Calculated properties

trigonal Hf₂TaNb₃C₆ [#164] | vdW-DF3-opt2 | DOS within ~0.4 eV of E_F 0.327 states/eV per atom
orthorhombic Ba₄Cu₂O₄IClBr₂ [#38] | LDA (remark: doubtful: it relaxed to a cell whose proportions differ from the given one's by over 8%) | E_f -2.34 eV per atom
(100)-oriented Rh2O3(II)-type gallium oxide surface, 11.0 Å film | HSE06 | specific surface energy 1.20 J/m^2
trigonal CdHgSSe [#156], I_S defect (next to 4 Cd), 1 in 9 | BEEF-vdW (remark: doubtful: it includes the strain energy of another functional's geometry) | ΔE_sub 0.36 eV
orthorhombic Hf₂ZnC [#63] | PBEsol | average volume per atom 15.3 Å3/atom
(110)-oriented tetragonal Nb₅Mo₃ surface [#123], 11.3 Å film | HSE06 (remark: doubtful: it includes the strain energy of another functional's geometry) | specific surface energy 2.66 J/m^2
(101)-oriented tetragonal Au₂In surface [#140], 9.1 Å film | PBEsol | DOS within ~0.2 eV of E_F 0.372 states/eV per atom
rhombohedral CrMoF₆ [#148], Bi_Mo defect, 1 in 4 | PBEsol+DMFT | largest long-lived d-shell local moment in the paramagnetic state 2.936 μB | largest instantaneous d-shell magnetic moment 3.011 μB